Computed values

In4Te2SeS (Cm) by r²SCAN+D3(BJ) → cell length a 17.37 angstrom, cell length b 4.141 angstrom, c 7.169 angstrom, mass per unit volume 5.368 g/cm^3, mean NN distance 2.699 angstrom, β angle of the conventional unit cell 97.87 deg